Simulation summary

At the rev-vdW-DF2 level, Ru(10-15) with adsorbed CH3C(C)CC(CH2)CH2 (remark: this method missed its lab check) shows a formation energy (against CH4(g) and H2(g)) of 5.18 eV.